Computed values

According to rev-vdW-DF2, Ge2SbTe5Y (space group P3m1, no. 156) (at 4 gigapascals) has a change in volume of -7.578 %. According to DFT-PBEsol, klockmannite copper monoselenide (space group P63/mmc, no. 194) (at 5 gigapascals) has a change in volume of -5.502 %. According to DFT-PBE, GeN4Sn2 (space group I-42d, no. 122) (at 8 gigapascals) has a change in volume of -10.18 %. At the DFT-r2SCAN level, Li5F3Cl2 (space group R-3m) (at 6 GPa) shows a change in volume of -8.637 %.